Computed values

formula, space group, system, theory, remark, result
the reaction CH3NC(CH2)NCH* → CH3NCCH2* + HCN* on Ru(10-11), -, -, rev-vdW-DF2, this method missed its lab check, E_a from the adsorbed reactant 0.51 eV
ZnInGaO4, R3m, "Fe on Zn's site, ordered model, charge +2, 4 unpaired electrons, no free-carrier scattering, 1e20 defects/cm³", r2SCAN + T-matrix and Boltzmann transport, "this method missed its lab check on dopants that give free carriers; the defect's scattering is probably a little low; leaves out scattering by the defect's spin or reorientation; the real, disordered material conducts heat much less well", average phonon-defect scattering rate at 0.5 THz 0.029 ns⁻¹; average phonon-defect scattering rate at 1 THz 0.39 ns⁻¹; average phonon-defect scattering rate at 1.5 THz 2.4 ns⁻¹; average phonon-defect scattering rate at 2 THz 33 ns⁻¹; average phonon-defect scattering rate at 3 THz 50 ns⁻¹; average phonon-defect scattering rate at 4 THz 48 ns⁻¹
"C2H4/anatase-TiO2(101), clean surface", -, "undissociated, 0.86 molecules/nm²", r2SCAN+rVV10, -, net charge of the adsorbed species by Bader partitioning 0.05 e; vacuum level shift ΔE_vac due to adsorption -0.30 eV
clean (110)-oriented NiAl surface, -, "surface Ni atom (bonded to 6 Al and 4 Ni, and to Al of the adsorbate; 0.2 Å below the adsorbate-free surface's top heavy atom) beside intact adsorbed AlMeCl2, coverage = 1.08/nm2", r2SCAN+rVV10, -, Ni-Al bond length (min) 2.39 Å; maximum Ni–Al bond length 2.51 Å; smallest bonded Ni–Ni distance 2.76 Å; longest Ni–Ni bond 2.91 Å; d(Ni–Al_ads) 2.36 Å